Computed values

rev-vdW-DF2 run on reaction AlH(CH3)2* → AlH(CH3)* + CH3* on Al/Ni-terminated NiAl(110) precovered with 3.0 Me-amd per nm², 1.64 nm² cell, Me-amd: N,N'-dimethylacetamidinate (remark: the barrier may be too high, as the path starts above the reactants' lowest state; the layer rearranges into a higher form than its reference, and a lower one may exist) finished: Al-C distance in the transition state (breaking bond) = 2.52 Å, magnitude of the transition state's imaginary frequency (rigid slab) = 83 cm-1, net Bader charge on the adsorbate in the transition state = -0.03 e, zero-point correction to the forward barrier = 0.00 eV
rev-vdW-DF2 run on the reaction Al(C2H5)3* → Al(C2H5)2* + C2H5* on Al-terminated θ-CuAl2(001) precovered with 6.2 I per nm², 1.46 nm² cell finished: Al-C distance in the transition state (breaking bond) = 3.06 Å, magnitude of the transition state's imaginary frequency (rigid slab) = 23 cm-1, net Bader charge on the adsorbate in the transition state = -0.01 e, zero-point correction to the forward barrier = 0.04 eV